Calculated properties

tetragonal TaNbAs₂O₁₀ (space group No. 99) by r2SCAN (remark: doubtful: it includes the strain energy of another functional's geometry) -> energy relative to the composition-weighted average of NbAsO₅ and TaAsO₅ in their P4/nmm forms 0.488 meV per atom